First-principles data

Gold diffusing interstitially in ZnO (path: the lowest for long-range travel, charge +1) was studied in HSE06 (remark: a rival form or path lies close; not checked against measurements), where its lowest principal value of the saddle's elastic dipole less the ground state's orientation average (positive if it expands the crystal) equals -2.5 eV, its middle principal value of the saddle's elastic dipole less the ground state's orientation average (positive if it expands the crystal) equals -0.2 eV and its highest principal value of the saddle's elastic dipole less the ground state's orientation average (positive if it expands the crystal) equals 2.2 eV. Within PBEsol, Pt migration by the interstitial mechanism in BN in F-43m (path: the lowest for long-range travel, charge 0) (remark: not checked against measurements) is found to have a lowest principal value of the saddle's elastic dipole less the ground state's orientation average (positive if it expands the crystal) of -6.9 eV, a middle principal value of the saddle's elastic dipole less the ground state's orientation average (positive if it expands the crystal) of -3.6 eV and a highest principal value of the saddle's elastic dipole less the ground state's orientation average (positive if it expands the crystal) of 2.0 eV. Beryllium diffusing interstitially in InP (path: the lowest for long-range travel, charge +2) was studied in PBEsol (remark: a rival form or path lies close; the same calculation in r2SCAN missed its lab check), where its lowest principal value of the saddle's elastic dipole less the ground state's orientation average (positive if it expands the crystal) equals -3.3 eV, its middle principal value of the saddle's elastic dipole less the ground state's orientation average (positive if it expands the crystal) equals -2.5 eV and its highest principal value of the saddle's elastic dipole less the ground state's orientation average (positive if it expands the crystal) equals 3.3 eV. Within PBEsol, Nb migration by the vacancy mechanism in rutile GeO2 in P42/mnm (path: the lowest for long-range travel along one line, on Ge's site, paired with a vacancy of Ge, charge -3) (remark: a rival form or path lies close; not checked against measurements) is found to have a lowest principal value of the saddle's elastic dipole less the ground state's orientation average (positive if it expands the crystal) of 1.8 eV, a middle principal value of the saddle's elastic dipole less the ground state's orientation average (positive if it expands the crystal) of 13.2 eV and a highest principal value of the saddle's elastic dipole less the ground state's orientation average (positive if it expands the crystal) of 15.1 eV. Calcium diffusing interstitially in GaP (path: the lowest for long-range travel, charge +2) was studied in r²SCAN (remark: not checked against measurements), where its lowest principal value of the saddle's elastic dipole less the ground state's orientation average (positive if it expands the crystal) equals -7.6 eV, its middle principal value of the saddle's elastic dipole less the ground state's orientation average (positive if it expands the crystal) equals 8.9 eV and its highest principal value of the saddle's elastic dipole less the ground state's orientation average (positive if it expands the crystal) equals 8.9 eV. Germanium diffusing interstitially in rhombohedral LaAlO3 (path: the lowest for long-range travel, charge 0) was studied in HSE06 (remark: rough, as the host's stress is far from linear; depends on the cell's size; a rival form or path lies close; not checked against measurements), where its lowest principal value of the saddle's elastic dipole less the ground state's orientation average (positive if it expands the crystal) equals 5.5 eV, its middle principal value of the saddle's elastic dipole less the ground state's orientation average (positive if it expands the crystal) equals 12.8 eV and its highest principal value of the saddle's elastic dipole less the ground state's orientation average (positive if it expands the crystal) equals 34.2 eV. Within r²SCAN, vacancy-mediated scandium diffusion on the aluminum sublattice in theta-Al2O3 (path: the lowest for long-range travel along one line, charge -3) (remark: a rival form or path lies close; not checked against measurements) is found to have a lowest principal value of the saddle's elastic dipole less the ground state's orientation average (positive if it expands the crystal) of -13.8 eV, a middle principal value of the saddle's elastic dipole less the ground state's orientation average (positive if it expands the crystal) of 8.2 eV and a highest principal value of the saddle's elastic dipole less the ground state's orientation average (positive if it expands the crystal) of 10.2 eV. Within PBEsol, chromium diffusing interstitially in cubic BAs in F-43m, No. 216 (path: the lowest for long-range travel, charge +1) (remark: not checked against measurements) is found to have a lowest principal value of the saddle's elastic dipole less the ground state's orientation average (positive if it expands the crystal) of -2.0 eV, a middle principal value of the saddle's elastic dipole less the ground state's orientation average (positive if it expands the crystal) of 8.2 eV and a highest principal value of the saddle's elastic dipole less the ground state's orientation average (positive if it expands the crystal) of 8.2 eV.